Crystal & Space group & Theory & Result \\
\hline
CPTiV & P-3m1 & r2SCAN meta-GGA & mean Bader charge (Ti) 1.61 e; mean Bader charge (V) 1.41 e; mean Bader charge (C) -1.84 e; mean Bader charge (P) -1.18 e \\
PdSiSr2 & R3m & r2SCAN+rVV10 & bulk modulus 26 GPa \\
ClCs4HTe & I4mm & HSE06 hybrid DFT & calculated least direct gap 2.75 eV; calculated band gap with spin-orbit coupling 2.52 eV; calculated least direct gap with spin-orbit coupling 2.52 eV \\
CuHgMnSe4Sn & I-4 & r2SCAN+rVV10 & energy of formation -0.40 eV per atom \\
ClO4PbTc & Pmn21 & r2SCAN meta-GGA & hole mass (along b) 1.5 m_e; hole mass (along a) 4.9 m_e; hole mass (along c) 12 m_e \\
AsEuIn & P4/nmm & r2SCAN+rVV10 & nearest neighbours (In–As) 2.59 Å; nearest neighbours (Eu–As) 2.98 Å \\
Hf2PdRuSb2 & I-42d & r2SCAN + SOC & valence spin splitting 6 meV; valence spin splitting coefficient α 0.18 eV Å; conduction spin splitting 2 meV \\
Cu5O2(SeO3)2Cl2 & P21/c & r2SCAN meta-GGA & elastic constant (C44) 31.4 GPa; elastic constant (C55) 35.7 GPa; elastic constant (C66) 26.6 GPa; elastic constant (C15) -4.8 GPa; elastic constant (C25) 9.7 GPa; elastic constant (C35) -8.5 GPa \\